Calculated properties

formula, space group, system, theory, remark, result
Li4HF3, Pm-3m, -, WC, without LO-TO splitting, ω_max(Γ) 933 cm-1
Co3Zn2B2, Cmmm, "AFM, alternating (001) planes", r²SCAN, "doubtful: the average over energy may be far from the value at the Fermi level itself, and can even change the other way", DOS near EF (about ±0.4 eV) 0.481 states/eV per atom
Rh5Co, P4/mmm, -, PBEsol, -, ΔEf 0.0 eV per atom
Mn2O3, Ia-3, -, PBEsol+DMFT, -, maximum long-time d-shell magnetic moment in the paramagnetic phase 3.922 μ_B; maximum instantaneous local moment of a d shell 4.000 μ_B